compound, space group, method, result, experimental value
MnGe₃Se₄, "R3m, No. 160", HSE, calculated direct band gap 0.54 eV, -
Ag₃SBr, "Pm3̄m, No. 221", HSE, calculated direct band gap 2.87 eV, -
SrCaGe, "Pnma, No. 62", r²SCAN, calculated direct band gap 0.76 eV, -
NaAgTe, "P4/nmm, No. 129", HSE, calculated direct band gap 1.27 eV, -
GeIBr, Pnma, HSE, calculated direct band gap 3.15 eV, -
rock salt MnTe, -, HSE, calculated direct band gap 1.86 eV, "MnTe (NiAs type, P63/mmc): smallest direct gap = 1.3 eV (approximate)"
rhombohedral BiAlO₃, -, HSE, calculated direct band gap 4.22 eV; mass per unit volume 8.49 g/cc; energy relative to competing phases 70 meV per atom, "density = 8.201 g/cm³ (perovskite, from unit-cell volume)"
ZnInPS, R3m, HSE, calculated direct band gap 1.68 eV; mass per unit volume 4.37 g/cc; energy relative to competing phases 64 meV per atom, -